Computed values

DFT-PBEsol run on CoNiSi (space group Amm2) finished: formation energy = -0.48 eV per atom
TPSS run on Mn2PtGa (space group Pmmm) finished: density of states within about 0.4 eV of the Fermi level = 0.714 states/eV per atom, largest spin moment on one atom = 3.170 μB